gas-phase dissociative ionization e⁻ + SH(OEt) → SH⁺ + OEt + 2 e⁻ | ωB97M-V//ωB97X-D3(BJ) (remark: not checked against measurements; a structure keeps a stray imaginary mode) | minimum energy thermochemically required for the reaction at 0 K 12.92 eV
aqueous cleavage of the Si-C bond of Si(OH)3-C≡CH (a cluster model of a low-k film, as made or after a plasma) by HF2⁻, 3 extra explicit H2O, [etchant] = 1 M, associative pathway | ωB97M-V/C-PCM//B3LYP-D4 (remark: this method missed its lab check; B3LYP-D4 and ωB97M-V disagree, so the saddle may be misplaced) | maximum Gibbs energy rise from the reactants or any minimum to a later transition state at 25 °C 58.3 kJ/mol | log10 of the per-bond transition state theory rate in s⁻¹ at 25 °C in 1 M etchant 2.6
gaseous MgF(OH)⁻, doublet, anion of: fluoro(hydroxo)magnesium | ωB97X-D3(BJ) | vibrational wavenumber in the harmonic approximation (mode 1 out of 6, lowest first) 166 cm^-1 | vibrational wavenumber in the harmonic approximation (mode 2 out of 6, lowest first) 257 cm^-1 | vibrational wavenumber in the harmonic approximation (mode 3 out of 6, lowest first) 486 cm^-1 | vibrational wavenumber in the harmonic approximation (mode 4 out of 6, lowest first) 518 cm^-1 | vibrational wavenumber in the harmonic approximation (mode 5 out of 6, lowest first) 673 cm^-1 | vibrational wavenumber in the harmonic approximation (mode 6 out of 6, lowest first) 3928 cm^-1
bare Ru(0001) slab, inhibitor layer of thiophene (bound by thiophene → C4H4S*), cell footprint 1.57 nm² | optB88-vdW//r2SCAN+rVV10 (remark: r2SCAN+rVV10 missed its lab check on layers' densities and losses) | differential reaction energy per molecule between coverages of 0 and 0.6 nm⁻² -3.59 eV | differential reaction energy per molecule between coverages of 0.6 and 1.3 nm⁻² -3.38 eV | differential reaction energy per molecule between coverages of 1.3 and 1.9 nm⁻² -3.34 eV
Rh (space group Fm-3m), Sb on Rh's site at the coherent twin boundary on (111) | DFT (r2SCAN) | Bader charge on Sb at the site closest to the fault plane 0.71 e | nearest-neighbour distance of Sb at the site closest to the fault plane 2.721 Å | QTAIM charge of Sb at a site remote from the fault 0.72 e | shortest bond length of Sb in the bulk-like region away from the fault 2.719 Å | relaxation volume far from the fault 5.5 Å³
a-In–Ga–Zn–O with cation ratio In:Ga:Zn = 1:1:2, O atom (neighbours Zn at 1.87 Å (which has 4 O), Zn at 1.92 Å (4 O), In at 2.12 Å (5 O); 3.22 Å from the defect) at an O vacancy (charge +2; the missing O was bonded to 1 In, 1 Ga and 2 Zn; nearest metals Zn at 2.4 Å, Zn at 2.4 Å, Ga at 2.6 Å, Zn at 3.3 Å and Ga at 3.4 Å) | r2SCAN with half a core hole (remark: such values missed their lab check; a learned potential made the glass; includes a lasting rearrangement of the glass) | O K-edge XANES onset shift (same atom, with defect minus without) -0.68 eV | defect-induced shift of the same atom's O K-edge absorption centroid -0.25 eV
near-interfacial oxygen vacancy in the Si2N2O/Si(001) system, 2-coordinated site (all Si) in amorphous Si2N2O, 2.3 Å away from interface 2 | HISS (remark: one site in one model; a metastable level in HSE06; includes a wider rearrangement of the stack; the same calculation in HSE06 missed its lab check) | thermodynamic transition level ε(+2/+1) relative to the Si valence band maximum 0.08 eV
gas-phase dissociative electron attachment e⁻ + Hf(iPr)(OMe)3 → Hf(OMe)3 + iPr⁻ | PBE0-D3(BJ)//ωB97X-D3(BJ) (remark: not checked against measurements) | minimum energy thermochemically required for the reaction at 0 K 3.22 eV
reaction MoF5* + BH2* → MoF4* + BH2F* on Mo(110) precovered with 23.2 B per nm², 1.12 nm² of surface per periodic cell | RPBE//rev-vdW-DF2 (remark: the clean surface's value is doubtful; the barrier may be too low, as DFT didn't follow the whole path; only an estimate, as no saddle converged; further bonds break past the saddle) | transition-state energy relative to that on the clean surface, both referenced to the gas phase 2.52 eV
dissociation of adsorbed SiH3SiH2SiH2 into adsorbed SiH3SiH2 and SiH2 on Si-terminated C49 TiSi2(021) (lattice parameters a < c < b) | rev-vdW-DF2 | TS bond distance of the cleaving Si–Si bond 2.80 Å | abs(ν_imag) at the TS, rigid slab 94 cm^-1 | net charge on the adsorbate at the saddle point (Bader partitioning) -0.37 e | zero-point energy correction to the forward activation energy -0.04 eV
gaseous Mo(NtBu)F2, name: (tert-butylimido)difluoromolybdenum | PBE0-D3(BJ)//ωB97X-D3(BJ) (remark: the singlet is spin-contaminated, so the true gap may differ much) | S–T gap E_singlet − E_triplet (without ZPVE) 0.23 eV
bare (100) face of TiN, reaction Si2Cl6 → Si(SiCl3)Cl2* + Cl*, cell footprint 1.16 nm² | RPBE//r2SCAN+rVV10 (remark: r2SCAN+rVV10 missed its lab check on barriers; a lower path may exist; an unconfirmed saddle; the adsorbed molecule has a nearly broken bond) | activation energy Ea referenced to the adsorbed state 0.19 eV
gas-phase reaction SiH2(NHtBu)2 → SiH2(NHtBu) + NHtBu | ωB97M-V//PBE0-D3(BJ) (remark: not checked against measurements) | enthalpy of bond dissociation at 298 K 425.4 kJ/mol | Gibbs free energy of reaction at 298 K and 1 bar 363 kJ/mol | Gibbs free energy of reaction at 500 K and 1 bar 319 kJ/mol | Gibbs free energy of reaction at 700 K and 1 bar 274 kJ/mol
beta-silicon nitride (space group P63/m), pair made of C replacing Si and H at an interstitial site, total magnetic moment 1 μB for q = -2 and 0 μB for q = -3, metastable configuration at q = -2 | HISS (remark: one charge is never the lowest (negative U); such values missed their lab check) | lattice relaxation energy in charge state -2, starting from the relaxed structure of charge state -3 2.52 eV | dimensionless Huang–Rhys coupling constant S for the defect relaxing in charge state -2 from its charge -3 geometry 58 | effective mode energy in charge state -2, one-dimensional -2/-3 configuration coordinate 41 meV | lattice relaxation energy in charge state -3, starting from the relaxed structure of charge state -2 2.65 eV | dimensionless Huang–Rhys coupling constant S for the defect relaxing in charge state -3 from its charge -2 geometry 40 | effective mode energy in charge state -3, one-dimensional -2/-3 configuration coordinate 64 meV
monoclinic (P21/c) Hf0.5Zr0.5O2 with Er on 6.25% of the cation sites and compensating vacancies on 1.56% of the O sites, clamped to the polar phase's (111) plane at 0% biaxial strain, in its own lowest orientation, one quasi-random Hf15Zr15Er2O63 cell | DFT (r2SCAN) (remark: not checked against measurements; the monoclinic phase is strongly distorted) | mean static relative permittivity at constant strain 25.3 | strain-clamped static permittivity along the film normal, long axis at ~55° and twofold axis at ~55° to the normal, normal within its acute angle 23.3 | average high-frequency dielectric constant ε∞ 4.63 | ε_min^S (static, smallest principal value) 17.1 | intermediate principal clamped static permittivity ε^S 23.9 | largest eigenvalue of the static dielectric tensor at fixed strain 34.9
isolated W adatom on the bare ZrN(100) surface | rev-vdW-DF2 (remark: the same calculation in r2SCAN+rVV10 missed its lab check on metal adatoms; the program warned about an electronic state) | E_ads (vs. isolated atom, negative = bound) -4.605 eV
monoclinic hafnia (space group P21/c), Mo at an interstitial site, net magnetization 2 μB (q = +4), 1 μB (q = +3) | hybrid DFT (HSE06) (remark: the spin is unsure; an unsure charge correction) | transition level (+4/+3) above Ev 1.92 eV | transition level (+4/+3) below Ec 3.80 eV
InGaZnO4 in a low-density amorphous state at 4.75 g/cm³, Zn atom (bonded to 3 O; 3.68 Å from the defect) at an O vacancy holding two H (charge 0; as two H on metals; the missing O was bonded to 2 In, 1 Ga and 1 Zn; nearest metals Zn at 2.0 Å, Ga at 2.4 Å, In at 2.5 Å, In at 2.5 Å and Ga at 3.3 Å) | DFT (r2SCAN) (remark: such values missed their lab check; a learned potential made the glass) | C_Q(⁶⁷Zn) -49.2 MHz | quadrupolar asymmetry parameter ηQ 0.70
gallium nitride, O at an interstitial site, charge -1, spin 1/2, about Cs symmetry, nucleus: Ga with 5 N at 1.97 to 2.27 Å, 2.27 Å from the atom with the most spin | hybrid DFT (HSE06) (remark: this charge is never the stable one) | ⁶⁹Ga quadrupole coupling constant 11.7 MHz | electric field gradient asymmetry parameter 0.38 | atomic spin population (Voronoi partitioning) 0.007 electrons | s-projected spin magnetization within the atom's PAW sphere -0.005 electrons | l = 1 component of the spin population in the atom's PAW sphere -0.001 electrons | d-projected spin magnetization within the atom's PAW sphere 0.011 electrons
gaseous W(C2H4)(CO)5, name: pentacarbonyl(ethylene)tungsten | B2GP-PLYP-D3(BJ)//ωB97X-D3(BJ) (remark: not checked against measurements) | IP_vert 8.07 eV | AIE 7.96 eV
gaseous RhH(PF3)4⁻, doublet, anion of: hydridotetrakis(trifluorophosphine)rhodium | ωB97X-D3(BJ) | maximum bond angle θ(P-Rh-P) 121 deg
surface-fluorinated α-Al2O3(0001), 10.2 F nm⁻², reaction AlCl2* + F* + SiCl4(g) → AlCl3* + SiFCl3(g) at a top Al atom (originally bonded to 3 F and 3 O), restructured surface, 1.37 nm² supercell | ωB97M-V//r2SCAN+rVV10 (remark: not checked against measurements; a state may be metastable; the starting site has a lower form; the surface has many rebuilt forms, and lower ones may exist) | energy change on ligand uptake 0.04 eV
unmodified tantalum (110), ordered monolayer of the thiol C2H6S (R-SH → RS* + ½ H2, R = ethyl), areal density 4.35 nm⁻², 1-molecule supercell | BEEF-vdW on rev-vdW-DF2 geometries (remark: this kind of calculation missed its lab check; such changes were mostly too negative) | ΔWF upon coating -2.25 eV
the reaction Ir(cod)(Cp)* → Ir(cod)* + (Cp)* on Ir(211), cod: 1,5-cyclooctadiene | optB88-vdW//rev-vdW-DF2 (remark: this method puts whole depositions too far uphill) | reaction energy for separately adsorbed reactants and products -3.51 eV
gas-phase dissociation HfEtCl2⁺ (rearranged) → HfEtCl + Cl⁺ | ωB97M-V//ωB97X-D3(BJ) (remark: not checked against measurements; the spin-orbit correction may lower a closed shell slightly too much) | dissociation energy (T = 0 K) 11.43 eV
solid Ir(C5Me5)(cod), molecular crystal, SG P21/c, 4 f.u./primitive cell, hypothetical packing modeled on the Co analog | r2SCAN+rVV10//rev-vdW-DF2 (remark: the same calculation in rev-vdW-DF2 missed its lab check on differences between like compounds) | ΔE_sub (static, no vibrations) 117.8 kJ/mol | subl. enthalpy (298 K, ΔE_static − 2RT approximation) 112.9 kJ/mol
free-standing SnO2(110) thin film (rutile, P42/mnm, 4 cation layers), biaxially strained by -2%, no adsorbates | one-shot HSE06 on r2SCAN+rVV10 orbitals and geometries (remark: not checked against measurements) | surface formation energy (mean of both faces, relative to the equally strained crystal) 1.20 J/m^2 | energy relative to the bulk rutile (P42/mnm) phase without strain 433.1 meV per cation | energy of the equally strained crystal that it was cut from relative to the bulk rutile (P42/mnm) phase without strain 45.6 meV per cation
a single Rh adatom on one layer of pseudomorphic Rh on Cu(111) | transition-state theory on r2SCAN+rVV10 (remark: not checked against measurements; the slab's magnetism may be an artefact; the added element's arrangement is assumed; the prefactor is assumed, and may be tenfold off) | k_hop per path along the easiest direction (T = 25 °C) 1.6e+11 s⁻¹
Si(100)-(2×1), with one H on each dimer atom, band of the umbrella of CH3 bonded to Si (3 modes per cell) at the reacting site after the step Si-H* + SiMe3Cl → Si-SiMe3* + HCl, 1.2 nm² cell | r2SCAN+rVV10 (remark: the product may have lower forms) | harmonic frequency ω of the band's lowest-frequency mode 1254 cm^-1 | highest harmonic frequency in the band 1266 cm^-1
cubic InNi2Sc (space group Fm-3m) | DFT (r2SCAN) (remark: not checked against measurements) | squared intraband plasma frequency in energy units, ħ²ω_p² 28.8 eV²
amorphous In-Ga-Zn oxide (In:Ga:Zn = 10:1:1), In atom (bonded to 5 O at 2.08 to 2.33 Å), defect-free, quenched sample 1 | HSE06 on r2SCAN geometries (remark: such values missed their lab check, which had only other elements; a learned potential made the glass) | QCC C_Q for In-115 367 MHz
diffusion of subsurface O toward the Al/Rh-terminated RhAl(110) surface, O adlayer at 5.3 at./nm² (4 at./cell), only the most weakly held atom starting below the surface, from its energetically preferred site within a depth of 2.15 Å to its preferred surface site | r2SCAN+rVV10 + harmonic transition-state theory on rescaled rev-vdW-DF2 geometries and vibrations (remark: not checked against measurements) | log₁₀(k/s⁻¹) at 200 °C 10.8 | log₁₀(k/s⁻¹) at 300 °C 11.2 | log₁₀(k/s⁻¹) at 400 °C 11.5